Simulation summary

Q: What does AM05 give for La2Au4ZnGaIn2 (space group C222)?
A: The heat of formation is -0.54 eV/atom.

Q: What does DFT-LDA give for ordered IrAsTe$_{0.75}$Se$_{0.25}$ (space group R3) (remark: doubtful: it includes the strain energy of another functional's geometry)?
A: The heat of formation is -0.45 eV/atom.